Simulation summary

Gd2WO6 (P212121) was studied in DFT-r2SCAN, where its formation energy per atom equals -3.2 eV/atom. In the lab, Gd2WO6 (C2/c) shows a formation enthalpy of -2824 kJ/mol.

ordered Mg0.5Cd0.5Te (P-4m2) was studied in r²SCAN+rVV10, where its formation energy per atom equals -0.8 eV/atom.